DFT results

[r2SCAN meta-GGA] a-Ga-Zn-O (cation ratio Ga:Zn = 1:2), Zn atom (bonded to 4 O; 3.02 Å from the defect) at interstitial H (charge +1; as a hydroxyl; nearest metals Zn at 2.2 Å, Ga at 2.5 Å, Zn at 2.5 Å, Zn at 2.9 Å and Ga at 3.0 Å) (remark: not checked against measurements; a learned potential made the glass; without the cell's charged background, about 0.2 eV higher per unit of positive charge; with the core hole its sign may differ): initial-state Zn 1s binding energy relative to the average for zinc in the defect-free film = -0.05 eV, initial-state Zn 1s core-level binding energy shift relative to the same atom in the defect-free structure = 0.12 eV
[r2SCAN meta-GGA] a-Ga-Zn-O (cation ratio Ga:Zn = 5:1), Zn atom (bonded to 5 O; 3.86 Å from the defect) at an O vacancy holding one H (charge +1; as H on metal; the missing O was bonded to 3 Ga; nearest metals Ga at 1.7 Å, Ga at 2.7 Å, Ga at 2.8 Å, Ga at 3.1 Å and Ga at 3.4 Å) (remark: not checked against measurements; a learned potential made the glass; without the cell's charged background, about 0.2 eV higher per unit of positive charge; with the core hole its sign may differ): initial-state Zn 1s binding energy relative to the average for zinc in the defect-free film = -0.31 eV, initial-state Zn 1s core-level binding energy shift relative to the same atom in the defect-free structure = -0.18 eV
[r2SCAN meta-GGA] a-Ga-Zn-O (cation ratio Ga:Zn = 1:5), Zn atom (bonded to 3 O; to 4 O without the defect; 3.98 Å from the defect) at interstitial H (charge +1; as a hydroxyl; nearest metals Zn at 2.4 Å, Zn at 2.5 Å, Zn at 2.6 Å, Zn at 2.6 Å and Ga at 2.8 Å) (remark: not checked against measurements; a learned potential made the glass; without the cell's charged background, about 0.2 eV higher per unit of positive charge; with the core hole its sign may differ): initial-state Zn 1s binding energy relative to the average for zinc in the defect-free film = 0.34 eV, initial-state Zn 1s core-level binding energy shift relative to the same atom in the defect-free structure = 0.38 eV
[r2SCAN meta-GGA] a-In-Zn-O (cation ratio In:Zn = 1:3), Zn atom (bonded to 5 O; 3.67 Å from the defect) at interstitial H (charge -1; as H on metal; nearest metals Zn at 1.6 Å, Zn at 1.9 Å, In at 2.2 Å, Zn at 3.0 Å and Zn at 3.1 Å) (remark: not checked against measurements; a learned potential made the glass; usually not the lowest form at this charge; without the cell's charged background, about 0.2 eV higher per unit of positive charge; with the core hole its sign may differ): initial-state Zn 1s binding energy relative to the average for zinc in the defect-free film = 0.01 eV, initial-state Zn 1s core-level binding energy shift relative to the same atom in the defect-free structure = -0.07 eV
[r2SCAN meta-GGA] amorphous In-Ga-Zn-O (In:Ga:Zn = 2:1:3), Zn atom (bonded to 5 O; 3.28 Å from the defect) at an O vacancy holding one H (charge -1; as H on metal; the missing O was bonded to 2 In and 1 Ga; nearest metals In at 1.9 Å, Ga at 1.9 Å, In at 2.4 Å, Zn at 2.6 Å and Zn at 3.3 Å) (remark: not checked against measurements; a learned potential made the glass; it may ionize in a larger cell; metals trap two of the electrons, and in HSE06 such forms are almost never as stable as charge +1; without the cell's charged background, about 0.2 eV higher per unit of positive charge; with the core hole its sign may differ): initial-state Zn 1s binding energy relative to the average for zinc in the defect-free film = -0.41 eV, initial-state Zn 1s core-level binding energy shift relative to the same atom in the defect-free structure = 0.16 eV
[r2SCAN meta-GGA] amorphous InGaZnO4 of low density (5.53 g/cm³), Zn atom (with a share of the trapped electrons; neighbours O at 1.95, 2.23 and 2.27 Å; nearest metal Ga at 2.40 Å; 1.78 Å from the defect) at an O vacancy with one H 2.7 Å away (charge -1; as H on metal; the missing O was bonded to 1 Ga and 2 Zn; the metals nearest to the vacant site are Ga at 1.4 Å, Zn at 1.8 Å, Ga at 2.9 Å, Zn at 3.4 Å and Ga at 3.7 Å) (remark: not checked against measurements; a learned potential made the glass; metals trap two of the electrons, and in HSE06 such forms are almost never as stable as charge +1; without the cell's charged background, about 0.2 eV higher per unit of positive charge; with the core hole its sign may differ): initial-state Zn 1s binding energy relative to the average for zinc in the defect-free film = 0.68 eV, initial-state Zn 1s core-level binding energy shift relative to the same atom in the defect-free structure = 0.41 eV
[r2SCAN meta-GGA] amorphous In-Ga-Zn-O (In:Ga:Zn = 3:1:2), Zn atom (bonded to 4 O; 3.60 Å from the defect) at an O vacancy (charge +2; the missing O was bonded to 1 In, 2 Ga and 1 Zn; nearest metals Zn at 2.2 Å, Ga at 2.3 Å, Ga at 2.4 Å, In at 2.5 Å and Zn at 3.4 Å) (remark: not checked against measurements; a learned potential made the glass; without the cell's charged background, about 0.2 eV higher per unit of positive charge; with the core hole its sign may differ): initial-state Zn 1s binding energy relative to the average for zinc in the defect-free film = -0.07 eV, initial-state Zn 1s core-level binding energy shift relative to the same atom in the defect-free structure = 0.06 eV
[r2SCAN meta-GGA] amorphous In-Ga-Zn-O (In:Ga:Zn = 1:3:6), Zn atom (bonded to 4 O; 2.28 Å from the defect) at interstitial H (charge +1; as a hydroxyl; nearest metals Zn at 2.3 Å, Zn at 2.4 Å, Zn at 2.5 Å, Ga at 2.8 Å and Zn at 2.8 Å) (remark: not checked against measurements; a learned potential made the glass; without the cell's charged background, about 0.2 eV higher per unit of positive charge; with the core hole its sign may differ): initial-state Zn 1s binding energy relative to the average for zinc in the defect-free film = 0.08 eV, initial-state Zn 1s core-level binding energy shift relative to the same atom in the defect-free structure = 0.43 eV